## trigonal Sb4Te3SeBr4 in P3m1
DFT (LDA) results
V/N: 30.6 A^3/atom

## CsCdAs, (100) film, ~9 Å thick, indexed on the ordered crystal's axes, outermost As replaced by Bi
HISS results
E_vac − E_CBM: 2.40 eV

## monoclinic Mg2ZrAg2Ga2 in C2/m
DFT-PBEsol results
remark: doubtful: two programs disagree under PBEsol
k at 589 nm: 2.892

## hexagonal RbZnP (11-20) surface in P-6m2, film thickness 12.2 Å
DFT-r2SCAN results
E_vac − E_CBM: 1.93 eV

## tetragonal BaRh4Sn6 in I-42m
DFT-r2SCAN results
cell length a: 7.082 angstrom
c: 9.676 angstrom
ρ: 8.630 g cm⁻³
mean nearest-neighbour (NN) spacing: 2.700 angstrom
separation of the closest pair of atoms: 2.603 angstrom

## tetragonal LaAgGa2Al in I-4m2
DFT-PBEsol results
E_form: -0.55 eV/atom

## Rb3RhH6 in Fm-3m, Ba substituting for Rb (6-fold site), 1 in 12
DFT (LDA) results
remark: doubtful: it includes the strain energy of another functional's geometry
energy of substitution: 0.91 eV

## La2Zn2Al3 in Cmcm
DFT-HSE06 results
E_form: -0.48 eV/atom

## La2Si2O7 in C2/m
MACE-MPA-0 (machine-learned potential) results
remark: doubtful: the cell is unstable against strain in DFT
G_Hill: 28.53 GPa
Young's modulus E in the Hill approximation: 78.91 GPa
ν (Hill average): 0.383
polycrystalline longitudinal elastic wave velocity vl: 5.781 km/s
polycrystalline shear wave velocity: 2.518 km/s
θD from elastic constants: 343.6 K

## tetragonal ScTiAl6 in P4/mmm, Ga_Al (next to 8 Al, 2 Sc and 2 Ti), 1-in-24 replacement
DFT-PBEsol results
density of states N(E) averaged over approximately EF ± 0.4 eV: 0.421 states/eV per atom

## orthorhombic TaMn3Cr2 in Cmmm
DFT-r2SCAN results
remark: doubtful
net magnetic moment μ: 0.36 Bohr magnetons per atom

## Ba2Sr2Ca3 in P-1, (010) surface, 17.0 Å film
DFT-PBEsol results
density of states N(E) averaged over approximately EF ± 0.2 eV: 1.423 states/eV per atom

## tetragonal ZrNi4P2 (001) surface in P4_2/mnm, film thickness 7.1 Å
DFT-r2SCAN results
calculated band gap Eg: 0.00 eV

## tetragonal Ru4CuAl5 (110) surface in P4/m, film thickness 9.3 Å
vdW-DF2 results
remark: doubtful: it includes the strain energy of another functional's geometry
surface energy γ: 2.34 J/m2

## low-temperature orthorhombic NaCN in Pmmn
PET-MAD-S 1.6 (machine-learned potential) results
E_form: -0.34 eV/atom
lab value: NaCN (Fm-3m): formation enthalpy = -89.79 kJ/mol (298 K)

## orthorhombic SrCuO2 in Cmcm, N_O (3-fold site), 1-in-16 replacement
SevenNet-0 (machine-learned potential) results
energy of substitution: 3.38 eV

## hexagonal Y2Co3Ge in P6_3/mmc, Vac_Y⁰, 36-site supercell
DFT-r2SCAN results
avg. 1NN radial relaxation around the defect (+ outward, − inward): -0.048 angstrom
maximum change in position of a host atom: 0.851 angstrom

## tetragonal Pd4Ni5 (110) surface in I4/mmm, film thickness 11.0 Å
SOGGA results
WF: 5.01 eV

## trigonal InSnBi in P3m1, Vac_Sn⁰, pure-element reservoirs, 27-atom supercell
DFT (LDA) results
remark: doubtful: it includes the strain energy of another functional's geometry
formation energy E_f: 0.25 eV

## tetragonal TiTa8 in I4/mmm
DFT-PBEsol results
bulk modulus K: 195 GPa

## monoclinic alumina (010) surface in C2/c, film thickness 11.5 Å
HSEsol results
IP: 8.28 eV

## rhombohedral V3Mn2Al2 in R-3m, Mn_Al⁰, 28-site supercell
DFT-r2SCAN results
remark: doubtful: the cells may be in different spin or electronic states, so their differences needn't come from the stated change
spin polarization near the Fermi level: 15.28 %
total spin magnetic moment of the cell: 14.97 μB

## rhombohedral Ba2La2NiTe2O12 in R-3, Ni_i⁰, 38-site supercell
r2SCAN+rVV10 results
remark: doubtful: the moment doesn't fit the electron count, so bands are partly filled on this k-mesh
calculated max. energy gap near EF: 0.617 eV
calculated HOMO-LUMO energy gap ΔEHL: 0.000 eV

## orthorhombic SnGe3S4Se4 in P222
r2SCAN+D3(BJ) results
direction-averaged hole mass mh (harmonic mean): 2.842 m_0
mixing energy relative to SnSSe and GeSSe in the Pccm structure: 8.767 meV/atom

## monoclinic MnAsS4 in C2/m, sheet, 1L
DFT-r2SCAN results
net magnetic moment μ: 0.39 Bohr magnetons per atom

## orthorhombic TiIr2 in Cmmm
DFT-PBEsol results
lowest zone-center optical phonon frequency (negative if imaginary): 92.71 cm^-1

## cubic TiTaFeCo (110) surface in F-43m, film thickness 6.3 Å
DFT-r2SCAN results
remark: doubtful
net magnetic moment μ: 0.26 Bohr magnetons per atom

## Ba3Ga3Si2TaO14 in P321, Ge substituting for Ga, 1 in 6
HISS results
calculated max. energy gap near EF: 3.721 eV
calculated HOMO-LUMO energy gap ΔEHL: 2.065 eV
total spin magnetic moment of the cell: 1 μB
maximum local spin moment: 0.191 μB

## SrFeO2Cl in C2/m
DFT (LDA) results
remark: not the ground state
density of states N(E) averaged over approximately EF ± 0.2 eV: 0.548 states/eV per atom
spin polarization near the Fermi level: -31.42 %
maximum local spin moment: 3.603 μB

## AlAsSiS in P3m1, sheet, 2 layers
HSE06+D3 results
calculated band gap Eg: 1.69 eV

## Cs2TlVSe4 in I-42m, (100) surface, 8.4 Å film
DFT-HSE06 results
IP: 5.75 eV

## monoclinic CdAt2 in C2/m
rVV10 results
V/N: 39.5 A^3/atom